TM run on LaAgPb, film with its surfaces parallel to the (11-20) planes, ca. 7 Å thick, outermost silver exchanged for gold finished: computed VBM–CBM gap = 0.0 eV
PET-MAD-S 1.6+D3(BJ) (machine-learned potential) run on ScAgSe2 in P-3m1 finished: cell volume per atom = 21 A^3/atom
SevenNet-0 (machine-learned potential) run on Sn2SbTeSe3 in C2 finished: enthalpy of formation = -0.3 eV atom⁻¹
HSE12s run on Y3Ag8, (001) film, about 11 Å thick ({210} on the underlying cubic axes), with Cu for the outermost Ag finished: electronic density of states near the Fermi level (within about 0.2 eV) = 0.436 states/eV per atom
PBEsol run on Pt7Cu in Fm-3m, Co substituting for Cu, 1 in 4 finished: spin polarisation of the electronic states near the Fermi level = -10.38 %
HSE06 run on Ti4N2PSb in P-6m2, neutral Sb monovacancy (VSb), simulation box of 32 atoms finished: electronic density of states near the Fermi level (within about 0.4 eV) = 0.401 states/eV per atom
HISS run on Ti4Ir3, (10-10) film, about 13 Å thick (remark: doubtful: the average over energy may be far from the value at the Fermi level itself, and can even change the other way) finished: electronic density of states near the Fermi level (within about 0.2 eV) = 0.334 states/eV per atom
OFR2 run on RhPt4Cu7 in P-3m1 (remark: doubtful: it includes the strain energy of another functional's geometry) finished: enthalpy of formation = -0.1 eV atom⁻¹